r2SCAN+SOC gives Ta2MoGa (space group P4/mmm) a density of states within about 0.2 eV of the Fermi level of 0.570 states/eV per atom. LAK gives dicobalt nitride (Co₂N) (space group Pnnm) (shear strain of +1.8% between the [010] and [100] directions) a density of states within about 0.2 eV of the Fermi level of 0.751 states/eV per atom. LDA (VWN) predicts that PtRhHfSi (space group I-4m2) has a density of states within about 0.2 eV of the Fermi level of 0.602 states/eV per atom and a mean Fermi velocity of 3.585 10⁵ m/s. WC predicts that LaNiO2 (space group P4/mmm) (-2% biaxial strain in the (100) plane) has a density of states within about 0.2 eV of the Fermi level of 0.320 states/eV per atom, a mean Fermi velocity of 4.872 10⁵ m/s and a largest spin moment on one atom of 0.000 μB. r2SCAN+SOC gives LaNi3Cu2 (space group P6/mmm) (+2.4% biaxial strain in the (0001) plane, other dimensions held) a density of states within about 0.2 eV of the Fermi level of 0.573 states/eV per atom, an energy relative to the unstrained cell of 14.95 meV/atom and a mean in-plane stress, positive in tension of 6.500 GPa. WC gives VNb₂Ta₂N₅ (space group P3m1) a density of states within about 0.2 eV of the Fermi level of 0.106 states/eV per atom. DFT-LDA gives Al₄Co (space group R-3m) a density of states within about 0.2 eV of the Fermi level of 0.522 states/eV per atom, a spin polarisation near the Fermi level of -9.95 % and a largest spin moment on one atom of 0.397 μB. DFT-LDA predicts that CuAg (space group Fd-3m) (on the lattice of PdAg) (remark: doubtful) has a density of states within about 0.2 eV of the Fermi level of 0.311 states/eV per atom.